| compound | system | theory | remark | energy gained by moving H from an interstitial site 5.1 Å into GaN to the bound site, E$_{F}$ at the conduction-band edge of GaN [eV] |
|---|---|---|---|---|
| S on N's site with added H near the interface of Al2O3 on GaN(0001) | 4.1 Å into the GaN from interface 1, the Ga face, (0001), of GaN against Al2O3 | r2SCAN | one site in one model; not checked against measurements | 0.58 |